[r2SCAN+D3(BJ)] In2Ga2Se3Te [P1], Ge substituting for Ga (next to 1 Ga and 3 Se), 1 in 8: calculated widest gap in the density of states around E_F = 0.397 eV, calculated E_LUMO − E_HOMO = 0.000 eV